r2SCAN gives Hg(Ga) (next to 3 N and 1 P) in Ga₃Al₅N₄P₄ (space group Pm) (1/6 substitution) a lattice parameter along the a axis of 6.360 Å, a lattice parameter b of 3.439 Å, a lattice constant c of 11.42 Å, a mean dopant-site bond length (CN = 4) of 2.420 Å and a volume change per atom of 2.612 %.

rev-vdW-DF2 predicts that Na substituting for Ga in rock-salt GaN (space group Fm-3m) (1 in 27) (remark: doubtful: it includes the strain energy of another functional's geometry) has an energy of substitution of 1.5 eV.

SOGGA gives Au(Pt) (site 3 of 3) in Y₂TaPt₄Ge₃ (space group C222) (1/12 substitution) (remark: doubtful: it includes the strain energy of another functional's geometry) an energy of substitution of 1.3 eV.

PBEsol predicts that Bi₂SbTe (space group R-3m) has a lattice parameter along the a axis of 4.602 Å, a lattice constant c of 20.78 Å, a ρ of 8.723 g/cc, a mean nearest-neighbour (NN) spacing of 3.154 Å and a shortest nearest-neighbor distance of 3.135 Å.

PBEsol gives the (101) surface of WRh3Al2 (space group P4/mmm) (11.0 Å film) a surface energy γ of 2.7 J m⁻².

HSE06 gives Rb(Fr)[0] in Fr₂RbGaF₆ (space group Fm-3m) (30-atom simulation cell, with respect to the elemental phases) (remark: doubtful: it includes the strain energy of another functional's geometry) a formation energy E_f of -0.1 eV.

r2SCAN predicts that Ti₃Ni₄Ge₂Si₂ (space group Immm) has a lattice parameter along the a axis of 3.730 Å, a lattice parameter b of 6.334 Å, a lattice constant c of 12.29 Å, a ρ of 6.631 g/cc, a mean nearest-neighbour (NN) spacing of 2.395 Å and an average bond length from Si to its 6 closest atoms of 2.291 Å.

r2SCAN predicts that Au(Sn) in Cd₂SnO₄ (space group Pbam) (1/4 substitution) has a largest single-site spin moment (m_max) of 0.368 Bohr magnetons.

As measured, undoped KTaO3 (perovskite, Pm-3m) has a band gap of 3.6 eV. PBEsol gives Hf(Ta) in KTaO₃ (space group C2/m) (1/6 substitution) a computed widest band gap in the vicinity of the Fermi level of 3.489 eV and a computed energy gap between occupied and unoccupied states of 0.437 eV.

r2SCAN predicts that Ca substituting for Ta in NiTa2O6 (space group P42/mnm) (1 in 8) has a total spin magnetic moment of the cell of 5 Bohr magnetons and a largest single-site spin moment (m_max) of 1.374 Bohr magnetons.

MACE-MPA-0 (machine-learned potential) gives Au substituting for Rh in HfRh2Ga (space group P4/mmm) (1 in 16) an energy of substitution of 1.6 eV.

rVV10 gives a sheet of Hf₄ZrS₄Se₆ (space group Cm) (number of layers: 2) an ionisation energy of 5.9 eV.

SevenNet-l3i5 (machine-learned potential) gives Cd4Si3GeP4As4 (space group P1) a formation enthalpy of -0.2 eV/atom.

HSE06 predicts that Rb₂PtAs₂ (space group C2/c) has a computed widest band gap in the vicinity of the Fermi level of 1.407 eV and a computed energy gap between occupied and unoccupied states of 1.407 eV.

PBEsol gives Zr substituting for Hf in HfIrCuAl (space group F-43m) (1 in 8) an electronic DOS in a window of about ±0.4 eV centered on the Fermi energy of 0.560 states/eV per atom.

HSEsol predicts that Re(Al) (next to 1 N) in Al₆C₃N₂ (space group R-3m) (1/24 substitution) (remark: doubtful) has a total spin magnetic moment of the cell of 0.500 Bohr magnetons.